crystal & symmetry & case & functional & remark & formation energy [eV/atom] & expt. \\
\hline
Cd1 Mn3 O12 Ru4 & Im-3 & - & PBE+U & - & -1.55 & - \\
Cu2SnP2Cl2 & Fmm2 & - & PET-OMAD-S (machine-learned potential) & doubtful: it includes the strain energy of another functional's geometry & -0.20 & - \\
Ba4 Co1 O8 Ru1 & Cmmm & - & PBE+U & - & -2.46 & - \\
cubic perovskite PbSnO3 & - & - & DFT (PBE) & - & -1.35 & - \\
Ge2 Ni1 Pd1 & P21/m & - & r2SCAN meta-GGA & doubtful: it includes the strain energy of another functional's geometry & -0.34 & - \\
Si2 V1 & I4/mmm & - & optB86b-vdW & doubtful: it includes the strain energy of another functional's geometry & -0.40 & Si2 V1 (hexagonal, P6222): formation enthalpy -125.6 kJ/mol, or -0.4339 eV/atom \\
Mo1 S4 Sn1 & Imma & - & SevenNet-0 (machine-learned potential) & - & -0.51 & - \\
C2 Nb1 Si1 & P3m1 & - & r2SCAN meta-GGA & doubtful: it includes the strain energy of another functional's geometry & -0.07 & - \\
Bi1 O3 Sc1 & R3c & - & rSCAN & doubtful: it includes the strain energy of another functional's geometry & -2.60 & - \\
1T-PtSe2 & P-3m1 & - & PBE+D3(BJ) & - & -0.38 & - \\
HfZr2TiN4 & C2 & - & r2SCAN meta-GGA & doubtful: it includes the strain energy of another functional's geometry & -1.89 & - \\
Rh1 Sn1 & P63/mmc & - & DFT (PBEsol) & - & -0.17 & - \\
C5 Hf4 Ta1 & R-3m & - & DFT (PBEsol) & - & -0.97 & - \\
Hf2 Na1 O6 Sc1 & I-42m & - & DFT (PBE) & - & -3.13 & - \\
C1 Hf3 N2 & P-3m1 & - & MACE-MPA-0 (machine-learned potential) & - & -1.59 & - \\
Al1 N1 & P-6m2 & - & PET-OMat-S (machine-learned potential) & - & -0.69 & Al1 N1 (hexagonal, P63mc): formation enthalpy -318.6 kJ/mol \\
Ge2 N8 Pb1 Si3 & Pm & - & DFT (PBE) & doubtful: it includes the strain energy of another functional's geometry & -0.23 & - \\
Co1 Ni1 Pt2 Si4 & Pm & - & r2SCAN meta-GGA & doubtful: it includes the strain energy of another functional's geometry & -0.57 & - \\
Ge1 La1 Ru3 Si1 & P6/mmm & - & DFT (PBE) & doubtful: it includes the strain energy of another functional's geometry & -0.51 & - \\
Re2 S5 Ta2 Te3 & Cm & - & r²SCAN+D3(BJ)-ATM & doubtful: it includes the strain energy of another functional's geometry & -0.70 & - \\
Fe5 Nd1 P3 & Cmcm & - & DFT (PBE) & - & -0.69 & - \\
As2Se3 & - & sheet & PBE+D3 & doubtful: it includes the strain energy of another functional's geometry & 0.07 & - \\
ordered GeS0.5Se0.5 & Pmn21 & - & r2SCAN meta-GGA & doubtful: it includes the strain energy of another functional's geometry & -0.23 & - \\
Ag1 Ge1 Sc1 & P-62m & - & PET-OMat-S (machine-learned potential) & - & -0.57 & - \\
Al1 Cu2 In1 Te4 & I-4 & - & DFT (PBEsol) & - & -0.26 & - \\
Bi3 O6 Sc1 & P3m1 & - & DFT (PBEsol) & - & -1.74 & - \\
In2AlNAs2 & Cm & - & DFT (PBE) & - & -0.23 & - \\
C3 Ta4 & R3m & - & WC & doubtful: it includes the strain energy of another functional's geometry & -0.65 & - \\
Ge1 W1 & P-6m2 & - & DFT (PBEsol) & - & 0.15 & - \\
Al2 La1 O6 Y1 & R32 & - & vdW-DF-C09 & doubtful: it includes the strain energy of another functional's geometry & -3.74 & - \\
C2 Si5 & Imma & - & DFT (PBE) & - & 0.31 & - \\
As1 Cd2 Cl1 & R3m & - & DFT-LDA & - & -0.35 & - \\